| Compound | Space group | Method | Remark | Formation energy referenced to the P2/m phases of AcLaTl2Se4 and AcLaTl2Te4 [meV/atom] |
|---|---|---|---|---|
| AcLaTl2Te3Se | Pm, #6 | DFT-LDA | doubtful: it includes the strain energy of another functional's geometry | 9.843 |